DFT results

DFT-r2SCAN gives a Pᵢ[0] center in In₅GaP₆ (space group C222, orthorhombic) (24-atom cell, from the pure elements) an energy of formation of 3.51 eV.

DFT-HSE06 gives a (100) slab of NbRuAu (space group Cmcm, orthorhombic) (6.1 Å film) a work function Φ of 4.09 eV.